amorphous lanthanum hafnium oxide (Hf/(La+Hf) = 0.41) | r2SCAN with HSE06's shift (remark: a learned potential made the glass) | theoretical optical band gap E_g from the Tauc plot: 5.25 eV | n at 633 nm: 2.066
amorphous Zr59Al34Ta7 oxide | r2SCAN with HSE06's shift (remark: a learned potential made the glass) | theoretical optical band gap E_g from the Tauc plot: 5.20 eV | n at 633 nm: 2.027
a-SiBON (26.1 at.% Si, 13.4 at.% B, 36.9 at.% O and 23.6 at.% N) | r2SCAN with HSE06's shift (remark: a learned potential made the glass) | theoretical optical band gap E_g from the Tauc plot: 5.21 eV | n at 633 nm: 1.654
amorphous silicon germanium zinc oxide (Si₀.₇₆Ge₀.₁₇Zn₀.₀₇O₁.₉₃) | r2SCAN with HSE06's shift (remark: a learned potential made the glass) | theoretical optical band gap E_g from the Tauc plot: 6.01 eV | n at 633 nm: 1.523
amorphous Si57Li35Zn8 oxide | r2SCAN with HSE06's shift (remark: a learned potential made the glass) | theoretical optical band gap E_g from the Tauc plot: 5.75 eV | n at 633 nm: 1.557
a-SiCaZrBON (21.3 at.% Si, 7.9 at.% Ca, 6.3 at.% Zr, 3.9 at.% B, 43.6 at.% O and 17 at.% N) | r2SCAN with HSE06's shift (remark: a learned potential made the glass) | theoretical optical band gap E_g from the Tauc plot: 4.23 eV | n at 633 nm: 1.797
amorphous hafnium silicon tantalum oxide (Si/(Hf+Si+Ta) = 0.34, Ta/(Hf+Si+Ta) = 0.31) | r2SCAN with HSE06's shift (remark: a learned potential made the glass) | theoretical optical band gap E_g from the Tauc plot: 5.20 eV | n at 633 nm: 1.863
amorphous indium magnesium tin tungsten oxide (Mg/(In+Mg+Sn+W) = 0.3, Sn/(In+Mg+Sn+W) = 0.24, W/(In+Mg+Sn+W) = 0.16) | r2SCAN with HSE06's shift (remark: a learned potential made the glass) | theoretical optical band gap E_g from the Tauc plot: 3.56 eV | n at 633 nm: 1.991
amorphous La50Al29Hf21 oxynitride with 36% N | r2SCAN with HSE06's shift (remark: a learned potential made the glass) | theoretical optical band gap E_g from the Tauc plot: 3.58 eV | n at 633 nm: 2.193
a-SiBON (21 at.% Si, 17.9 at.% B, 45.9 at.% O and 15.3 at.% N) | r2SCAN with HSE06's shift (remark: a learned potential made the glass) | theoretical optical band gap E_g from the Tauc plot: 5.56 eV | n at 633 nm: 1.564
amorphous Si89B11 oxide | r2SCAN with HSE06's shift (remark: a learned potential made the glass) | theoretical optical band gap E_g from the Tauc plot: 8.13 eV | n at 633 nm: 1.454
amorphous silicon magnesium aluminum oxide (Mg/(Si+Mg+Al) = 0.29, Al/(Si+Mg+Al) = 0.07) | r2SCAN with HSE06's shift (remark: a learned potential made the glass) | theoretical optical band gap E_g from the Tauc plot: 6.19 eV | n at 633 nm: 1.543